First-principles data

| Crystal | Space group | Case | Theory | Result |
|---|---|---|---|---|
| Nb$_{11}$Ru | Immm | uniaxial [010] strain of +3% | BEEF-vdW | density of states within about 0.4 eV of the Fermi level 1.147 states/eV per atom |
| Nb$_2$W$_3$TiC$_6$ | P4mm | - | SG4 | density of states within about 0.4 eV of the Fermi level 0.404 states/eV per atom |
| CoPt$_3$Al$_{12}$ | P4/mmm | under biaxial strain of -2.25% in the (001) plane, other dimensions fixed | MS1 | density of states within about 0.4 eV of the Fermi level 0.387 states/eV per atom; mean in-plane stress, positive in tension -8.452 GPa |
| V$_2$MoO$_8$ | C2/m | under 2 GPa pressure | SOGGA | density of states within about 0.4 eV of the Fermi level 0.164 states/eV per atom |
| Hf$_3$PdSi$_3$ | C2/m | - | WC | density of states within about 0.4 eV of the Fermi level 0.416 states/eV per atom |
| Mn2PdAu3 | Cmmm | - | PBEsol | density of states within about 0.4 eV of the Fermi level 0.520 states/eV per atom; largest spin moment on one atom 3.865 μB |
| YGa$_3$ | I4/mmm | - | PBEsol | density of states within about 0.4 eV of the Fermi level 0.489 states/eV per atom |
| CrPd$_5$Te | P4/mmm | under 4 GPa pressure | PBEsol | density of states within about 0.4 eV of the Fermi level 0.768 states/eV per atom; largest spin moment on one atom 3.182 μB |